Simulation summary

| compound | symmetry | functional | result |
|---|---|---|---|
| AgBi2InS5 | Cmc21 | r2SCAN shifted to the HSE06 gap | calculated onset above band gap 0.54 eV; onset of direct absorption at 10 per μm 2.86 eV; direct absorption at 589 nm 0.28 per μm; efficiency of an ideal solar cell 0.5 μm thick by direct absorption 12.7 % |
| B₆Ba₇CrO₁₈ | P1̄ | r2SCAN+U shifted to the HSE06 gap | calculated onset above band gap 0.01 eV; onset of direct absorption at 10 per μm 2.10 eV; efficiency of an ideal solar cell 0.5 μm thick by direct absorption 23.6 % |